{"compound": "crystal of GeO2 with gallium doping of 10^15 per cm³, thermally annealed at 1100 °C following 1300 °C growth at anion share 1 under hydrogen at 10^0 bar", "method": "HSE (33% exact exchange) with charged-cell correction", "remark": "hydrogen from H2 or its compound with the anion, whichever gives it the lower chemical potential", "acceptor level measured from the valence-band edge [eV]": 0.682}
{"compound": "lithium-doped Cu2O with a dopant concentration of 10^20.7 cm⁻³, grown at 850 °C and anion share 0.1", "method": "VASP (PBEsol)", "acceptor level measured from the valence-band edge [eV]": 0.145}